DFT results

mullite-type Bi2Ga2Al2O9 / r2SCAN+U / r2SCAN+U phonon thermal conductivity in the a direction at 300 K from Boltzmann transport theory: 5.45 W/m·K / κ_lat,b (300 K, BTE, r²SCAN+U): 6.31 W/m·K / phonon thermal conductivity in the c direction at 300 K from the BTE with r2SCAN+U force constants: 7.78 W/m·K / lattice thermal conductivity along the most conductive direction at 300 K (BTE, r2SCAN+U): 7.78 W/m·K / MFP above which phonons contribute half of κL at 300 K from the Boltzmann transport equation with r²SCAN+U: 81.1 nm / average κL at 300 K without isotope scattering (r2SCAN+U, phonon BTE): 6.56 W/m·K
CaNi2Cu3 (P6/mmm) / r²SCAN / avg. imaginary dielectric constant from band-to-band transitions (800–2500 nm): 36.3 / mean absorption cross section per unit volume of a small sphere in water at wavelengths from 700 to 1350 nm: 6.1 μm² per μm³ / mean absorption cross section per unit volume of a small sphere in water at wavelengths from 400 to 700 nm: 16.8 μm² per μm³
chalcopyrite BeSiSb2 (I-42d) / HSEsol / computed E_gap: 0.8 eV
CsTlTe5 (#63) / AMSET without the carriers' screening of phonons (r2SCAN's bands fitted to HSE06's, with spin-orbit coupling) / fraction of electron scattering due to polar phonons in the pure crystal at 600 K: 96 % / thermoelectric power factor (PF) anisotropy ratio, best/worst axis, with electron doping optimised for the best axis (AMSET, T = 600 K): 8.3 / maximum n-type power factor along the best axis at 600 K (AMSET): 41.6 μW/(cm K²) / electrical conductivity at an electron concentration of 10¹⁹ cm⁻³ and 600 K (AMSET): 28 S/cm / μn from AMSET at 600 K and 10¹⁹ electrons/cm³: 18 cm2/V·s